Hf4Sn2SiGeO16 (space group Pmmm), [010] axis strained by +1%, remaining dimensions unchanged; DFT (PBE); direction-averaged hole mass m_h (harmonic mean) 1.759 m_0; total energy per atom referenced to zero strain 1.267 meV/atom; σ (uniaxial, tension positive) 3.670 GPa
Li2TaSbO6 (space group C2/m); DFT-LDA (remark: without LO-TO splitting); highest optical phonon frequency at Γ 785 cm⁻¹